Calculated properties

Q: What does hybrid DFT (HSE06) give for Hg2PbSnS4 [Cmmm]?
A: The theoretical band gap is 0.00 eV.

Q: What does DFT (PBEsol) give for cubic B4P3N [P-43m]?
A: The direction-averaged hole mass mh (harmonic mean) is 0.268 m0, the ΔH_mix relative to BN (F-43m) and BP (F-43m) is 342.7 meV atom⁻¹, the Voigt–Reuss–Hill shear modulus is 181.6 GPa, the E_Hill is 413.1 GPa and the highest zone-center phonon frequency of the computed cell is 873.7 cm^-1.

Task: estimate the GFN1-xTB (tight binding) result for monoclinic ordered Sn0.1Si0.4Ge0.5 [Cm].
Answer: atomic volume 23.9 Å^3/atom

Q: What does DFT (r2SCAN) give for the (100) surface of rutile germania [P42/mnm] (11.1 Å slab) (remark: doubtful: it includes the strain energy of another functional's geometry)?
A: The γ_surf is 1.24 J/m^2.

Task: estimate the DFT (PBE) result for the (100) surface of tetragonal Cd2ZnS3 [I-4m2] (6.1 Å slab).
Answer: average nearest-neighbour interatomic distance 2.421 Å, film thickness (nucleus to nucleus) 4.421 Å and smallest interatomic separation 2.320 Å

Task: estimate the HSE06@PBE result for the (100) surface of ZrO2 [Pca21] (5.3 Å film).
Answer: CBM depth below vacuum 2.89 eV
In the lab, ZrO2 (phase not stated) shows an electron affinity of 2.5 eV.

Q: What does r²SCAN+rVV10 give for trigonal Mg2Cd4SSe5 [P3m1]?
A: The direction-averaged hole mass mh (harmonic mean) is 0.420 m0.

Q: What does DFT (r2SCAN) give for neutral hydrogen at an interstitial site in triclinic ordered Hf0.5Zr0.5N [P-1] (supercell size: 32 atoms)?
A: The mean density of states in a window of roughly ±0.4 eV centred on EF is 0.301 states/eV per atom.

Q: What does rSCAN give for orthorhombic Ag12AlSiSb2 [Fmm2]?
A: The mean density of states in a window of roughly ±0.4 eV centred on EF is 0.247 states/eV per atom.

Task: estimate the DFT (r2SCAN) result for the (001) surface of tetragonal TaNb2C3 [I4/mmm] (6.7 Å slab) (remark: doubtful: it includes the strain energy of another functional's geometry).
Answer: γ_surf 1.57 J/m^2

Task: estimate the DFT (LDA) result for a neutral lithium-site vacancy in monoclinic LiAg2 [P2/m] (24-atom supercell, Li-rich conditions).
Answer: defect formation energy 1.40 eV

Task: estimate the DFT (PBEsol) result for a neutral oxygen self-interstitial in monoclinic ordered Hf0.5Zr0.5SiO4 [Pm] (24 atoms per supercell, pure elements as reference) (remark: doubtful: it includes the strain energy of another functional's geometry).
Answer: defect formation energy 1.13 eV

Task: estimate the PBE+D4 result for rhombohedral CSi3 [R3m] (remark: doubtful: it includes the strain energy of another functional's geometry).
Answer: ΔHf 0.24 eV per atom

Task: estimate the DFT (PBEsol) result for P substituting for Se in Mn2SSe [R-3m] (1 in 7).
Answer: energy of substitution 0.75 eV

Task: estimate the optB86b-vdW result for the (100) surface of tetragonal Co2HfSi2 [I4/mmm] (5.6 Å slab).
Answer: mean density of states in a window of roughly ±0.2 eV centred on EF 1.085 states/eV per atom

Task: estimate the DFT (LDA) result for hexagonal ordered In0.5Ga0.5S [P63mc].
Answer: theoretical largest gap near EF 0.762 eV and theoretical gap between the highest occupied and lowest unoccupied levels 0.762 eV

Task: estimate the MACE-MPA-0 (machine-learned potential) result for a neutral phosphorus-site vacancy (site 6 of 6) in trigonal In2GaP3 [P3m1] (36 atoms per supercell, pure elements as reference).
Answer: defect formation energy 2.64 eV

Task: estimate the DFT (LDA) result for the (10-10) surface of Ti2Ga [P63/mmc] (15.5 Å film).
Answer: mean density of states in a window of roughly ±0.2 eV centred on EF 1.400 states/eV per atom

Q: What does DFT (r2SCAN) give for a neutral selenium-site vacancy in monoclinic ordered Cd0.75Hg0.25S0.25Te0.5Se0.25 [Cm] (supercell size: 32 atoms)?
A: The theoretical largest gap near EF is 0.996 eV and the theoretical gap between the highest occupied and lowest unoccupied levels is 0.996 eV.

Task: estimate the PET-MAD-S 1.6 (machine-learned potential) result for monoclinic W2MoGe3Si3 [Cm] (remark: without LO-TO splitting).
Answer: highest-frequency Γ mode without LO–TO splitting 394 cm^-1

Q: What does PBE+D3(BJ) give for a neutral Te-on-Pt antisite in PtTe2 [P-3m1] (27-atom cell, Te-rich)?
A: The defect formation energy is 0.82 eV.

Task: estimate the DFT (r2SCAN) result for the (001) surface of monoclinic Co2CuAl [C2/c] (4.1 Å slab) (remark: doubtful).
Answer: workfunction 4.67 eV

Task: estimate the DFT (PBE) result for trigonal Mg2ZnSi3N6 [P31m].
Answer: mass density 3.565 g/cm^3, average nearest-neighbour interatomic distance 1.791 Å, a-axis lattice constant 5.349 Å, unit-cell edge length c 5.306 Å, average distance d_avg from Zn to the 4 nearest atoms 2.004 Å and average distance d_avg from Mg to the 4 nearest atoms 2.017 Å

Task: estimate the PBE+D3 result for monoclinic MgCd2O3 [Cm].
Answer: atomic volume 15.1 Å^3/atom

Task: estimate the DFT (PBEsol) result for rhombohedral InGaNAs [R3m].
Answer: mean density of states in a window of roughly ±0.2 eV centred on EF 0.311 states/eV per atom

Q: What does r²SCAN+D3(BJ) give for chlorine replacing sulfur (site 1 of 2) in trigonal Pt3S2Se4 [P3m1] (on 1 of 8 sublattice sites)?
A: The a-axis lattice constant is 3.674 Å, the unit-cell edge length c is 15.59 Å, the average distance from the dopant site to its 3 nearest neighbors is 2.593 Å and the relative change in mean atomic volume is 0.608 %.

Q: What does DFT (r2SCAN) give for the (001) surface of rock-salt TiN [Fm-3m] (8.3 Å film)?
A: The mean density of states in a window of roughly ±0.2 eV centred on EF is 0.496 states/eV per atom.

Task: estimate the DFT (r2SCAN) result for the (010) surface of W2Mo [Cmmm] (9.5 Å film) (remark: doubtful: it includes the strain energy of another functional's geometry).
Answer: γ_surf 3.93 J/m^2

Q: What does PET-OMat-S (machine-learned potential) give for monoclinic NaAg2In3S6 [C2/m]?
A: The isotropic aggregate VS is 1.926 km s⁻¹ and the elastic Debye temperature θD is 232.0 K.

Task: estimate the PBE+D3(BJ) result for the (100) surface of CsLiTeO4 [I-4] (6.0 Å film).
Answer: valence band maximum below the vacuum level 5.71 eV

Q: What does DFT (PBEsol) give for rhombohedral aluminum oxide [R-3]?
A: The a-axis lattice constant is 4.832 Å, the unit-cell edge length c is 13.49 Å, the mass density is 3.724 g/cm^3, the average nearest-neighbour interatomic distance is 1.861 Å and the smallest interatomic separation is 1.845 Å.
In the lab, Al2O3 (phase not stated) shows a density of 3.9 g/cm³ (alumina).

Task: estimate the DFT (LDA) result for a neutral selenium-site vacancy in a sheet of gallium selenide (supercell size: 32 atoms).
Answer: CBM depth below vacuum 4.03 eV